DFT results

* ZrMn2As2 (I4/mmm): MS-PBEl density of states within about 0.2 eV of the Fermi level 0.640 states/eV per atom, spin polarisation near the Fermi level 7.89 %, largest spin moment on one atom 2.941 μB
* Mg1 Sc1 Y2 (P4/mmm): PET-MAD-S 1.6 (machine-learned potential) formation energy -0.01 eV/atom
* LiInP (P-3m1): PBEsol elastic constant C13 27.04 GPa, elastic constant C33 100.9 GPa, elastic constant C44 30.63 GPa, Poisson's ratio (Hill average) 0.233, longitudinal speed of sound in a polycrystal 4.809 km/s, transverse speed of sound in a polycrystal 2.839 km/s
* CuAu-ordered CuInS2 (P-4m2): HSE12s calculated smallest direct gap 1.352 eV; vs measured: CuInS2 (I-42d): band gap 1.53 eV (bulk)
* Ni2GeSb (P-6m2): BLYP (remark: doubtful) density of states within about 0.2 eV of the Fermi level 0.615 states/eV per atom
* I4 Mn1 Rb2 (I4/mmm), -2.25% (001) biaxial strain: rMS-RPBEl largest spin moment on one atom 4.410 μB
* Al3 La1 N6 Sc2 (P3m1): PBEsol volume 10.6 Å³/atom
* Ag1 As1 O3 (C2/m): r2SCAN+D4 mean electron effective mass 0.29 m_e
* Hf2 In3 Ir3 Mg3 Zr1 (Imm2): HSE06 formation energy -0.59 eV/atom
* SrYRu2Ge2 (P4mm): PET-OMAD-S (machine-learned potential) volume 21.0 Å³/atom
* CaHgBr2 (R-3m): PET-OMAD-S (machine-learned potential) (remark: without LO-TO splitting) highest zone-center phonon frequency 236 cm-1
* As2 Ga3 In1 P1 Sb1 (Pmm2): HSE06 mean distance from Sb to its 4 nearest neighbours 2.633 Å